Calculations on a neutral In$_\text{Pd}$ center in Y$_{2}$Rh$_{3}$PdIn$_{2}$ (No. 156) (32-site supercell, all Δμ = 0 relative to the elemental phases) with r2SCAN+rVV10 yield a formation energy E$_{f}$ of 0.40 eV.